Simulation summary

amorphous SiO2 with 4.1 OH per nm², F atom (in a molecule with no bond to the surface; bonded to C; F-C 1.31 Å; one of 4 alike) of intact adsorbed hexafluorobutadiene, coverage 0.69 per nm²; PBEsol ΔSCF on r²SCAN+rVV10 geometries (remark: not checked against measurements; one small patch, and a learned potential made the glass; the surface is metastable, as it has a lower form); core-level F 1s binding-energy shift (relative to F bonded to C in gaseous C4F6, 1.31 Å from its heavy neighbour) -0.88 eV
amorphous In-Ga-Zn oxide (In:Ga:Zn = 2:2:1), 14 Zn atoms, defect-free, quenched sample 2; LAK on r²SCAN geometries (remark: such values missed their lab check; a learned potential made the glass); mean size of the quadrupole coupling C_Q of ⁶⁷Zn (over all) 19.8 MHz; mean size of the quadrupole coupling C_Q of ⁶⁷Zn (over the 11 bonded to 4 O) 21.6 MHz; mean size of the quadrupole coupling C_Q of ⁶⁷Zn (over the 3 bonded to 5 O) 13.0 MHz
HCN* on Rh(111); rev-vdW-DF2 (remark: this method missed its lab check on binding energies); harmonic free energy of adsorption at 10 Pa (200 °C) -0.31 eV; harmonic free energy of adsorption at 10 Pa (300 °C) -0.06 eV; harmonic free energy of adsorption at 10 Pa (400 °C) 0.19 eV
magnesium-doped wurtzite ZnO (41.7% of cation sites), zero pressure, one Zn₂₈Mg₂₀O₄₈ SQS, single-domain state; r²SCAN+rVV10 (remark: not checked against measurements); elastic constant C11 207 GPa; elastic constant C12 122 GPa; elastic constant C13 108 GPa; elastic constant C33 189 GPa; elastic constant C44 44 GPa
amorphous indium-zinc oxide (1:1 In:Zn), O atom (neighbours In at 2.09 Å (which has 5 O), In at 2.19 Å (6 O), In at 2.28 Å (6 O), In at 2.34 Å (5 O); 2.37 Å from the defect) at an O vacancy (charge +2; the missing O was bonded to 3 In and 1 Zn; nearest metals Zn at 2.1 Å, In at 2.2 Å, In at 2.5 Å, In at 2.7 Å and Zn at 3.4 Å); LAK on r²SCAN geometries (remark: such values missed their lab check; a learned potential made the glass); quadrupole coupling C_Q of ¹⁷O -3.11 MHz; field-gradient asymmetry η 0.55
3C-silicon carbide, substitutional Fe on the C site, charge state +2, 2 unpaired electrons, off-site Fe resembling a vacancy-interstitial pair, free-carrier scattering neglected; PBEsol (partly with r²SCAN force constants) + T-matrix and Boltzmann transport (remark: the same calculation in r2SCAN missed its lab check on dopants that give free carriers; the defect's scattering is probably a little low; leaves out scattering by the defect's spin or reorientation; may not be converged in the phonon mesh; from a small supercell, whose images affect the defect strongly; rough, as it relaxed to another structure than r2SCAN's; that move may be an artifact of one k-point; rough, as its distortion may be an artifact of one k-point; sensitive to a small gap between the defect's levels); threshold defect concentration (lowering the lattice thermal conductivity at 300 K by 10%) 1.8e+18 cm⁻³; threshold defect concentration (lowering the lattice thermal conductivity at 300 K by 50%) 2.8e+19 cm⁻³
amorphous InGaZnO_x (In/Ga/Zn molar ratio 1/3/2), O atom (bonded to 2 Ga and 1 Zn; 3.11 Å from the defect) at an O vacancy (charge 0; the missing O was bonded to 3 Ga; nearest metals Ga at 1.4 Å, Ga at 1.6 Å, Ga at 3.3 Å, Zn at 3.3 Å and Zn at 3.3 Å); r²SCAN (remark: such values missed their lab check; a learned potential made the glass); quadrupole coupling C_Q of ¹⁷O 4.00 MHz; field-gradient asymmetry η 0.52
lutetium-doped wurtzite GaN (33.3% of cation sites), (0001) growth plane, -3% biaxial strain, disorder represented by a single quasi-random Ga₃₂Lu₁₆N₄₈ supercell; r²SCAN+rVV10 (remark: not checked against measurements); lattice constant a 3.257 Å; lattice constant c 5.424 Å
Ce-substituted Pca2₁ ZrO₂, 6.25% of cation sites, (001)-oriented film at -1% epitaxial strain, biaxial, one Zr₃₀Ce₂O₆₄ special quasirandom structure, uniform switching through the Pbcm phase, oxygen ions passing through the cation planes; r²SCAN (remark: not checked against measurements); switching barrier 139.4 meV per formula unit; energy of the reversed state relative to the start, with the dopants left in place -0.1 meV per formula unit; spontaneous polarization (half the charge switched along c) 68.6 μC/cm²
CF2 adsorbed on bare Mo(110), coverage 0.89 per nm², intact; r²SCAN+rVV10 (remark: at best metastable, as a reacted form is lower in r2SCAN+rVV10); shortest bond from adsorbate C to surface Mo 2.06 Å; shortest bond from adsorbate F to surface Mo 2.39 Å; largest change in C-F bond length on adsorption 0.104 Å
gas-phase dissociative electron attachment e⁻ + MgCpH → MgCp⁻ + H; B2GP-PLYP-D3(BJ)//ωB97X-D3(BJ) (remark: not checked against measurements); thermochemical threshold energy at 0 K 2.00 eV
amorphous InGaZnO_x (In/Ga/Zn molar ratio 5/1/3), O atom (bonded to 3 In; 2.93 Å from the defect) at interstitial H (charge -1; as a hydroxyl; nearest metals Zn at 2.6 Å, In at 2.6 Å, Zn at 3.0 Å, In at 3.0 Å and In at 3.2 Å); r²SCAN (remark: such values missed their lab check; a learned potential made the glass; it may ionize in a larger cell; metals trap two of the electrons, and in HSE06 such forms are almost never as stable as charge +1; includes a lasting rearrangement of the glass); quadrupole coupling C_Q of ¹⁷O 3.99 MHz; field-gradient asymmetry η 0.35
H₂PO₄⁻-assisted hydrolysis of the Si–N bond in Si(NH₂)₂(OH)-NHSiH₃ (a silicon nitride cluster model) in aqueous solution, 3 extra explicit H2O, [etchant] = 1 M, associative pathway; ωB97M-V/SMD//B3LYP-D4 (remark: this method missed its lab check; probably overstates the barrier, as another protonated group would leave first; ωB97M-V's Si-N barriers are far below those from measured etch rates); Gibbs energy barrier at 25 °C (largest rise from the reactants or any minimum reached first) 49.5 kJ/mol; log10 of the Eyring rate per bond in s⁻¹ (25 °C, 1 mol/L of etchant) 4.1
dissociation of adsorbed RuO₃(OH) into adsorbed RuO₃ and OH on the Al-terminated RuAl(100) surface; r²SCAN+rVV10//rev-vdW-DF2 (remark: this method puts whole depositions too far uphill); reaction energy (each species adsorbed separately) 0.33 eV
(0001)-oriented β-Si₃N₄ with surface concentrations of 6.0 × 10¹⁴ NH₂/cm² and 6.0 × 10¹⁴ NH/cm², Si atom (in ClHSi; bonded to H and Cl, and to N of the surface) of the adsorbed product of the step N-SiH2Cl* + H → N-SiHCl* + H2 (earlier: SiH2Cl2 binds at N-H and loses Cl as HCl), adsorbed at a surface density of 0.67 × 10¹⁴ per cm²; r²SCAN ΔSCF on r²SCAN+rVV10 geometries (remark: not checked against measurements; the product may have lower forms; less sure, as electrons probably drifted into a level that the hole pulls down); core-level Si 2p3/2 binding-energy shift (relative to Si bonded to 2 H and 2 Cl in gaseous SiH2Cl2) -3.39 eV; final-state (screening) part of the Si 2p3/2 shift (relative to Si bonded to 2 H and 2 Cl in gaseous SiH2Cl2) -1.68 eV
gaseous MoO(OMe), name: methoxooxomolybdenum; ωB97M-V//ωB97X-D3(BJ); Mo 5s share of the extra electron's orbital in the relaxed anion 66 %; Mo 4d share of the extra electron's orbital in the relaxed anion 26 %; O 2p share of the extra electron's orbital in the relaxed anion 5 %; root-mean-square radius of the extra electron's orbital in the relaxed anion 2.2 Å